Calculated properties

* SiI2OCH(CH3)2 adsorbed on C54-TiSi2(111) with Si termination: rev-vdW-DF2 d_max(Si-I) within the adsorbate 2.56 Å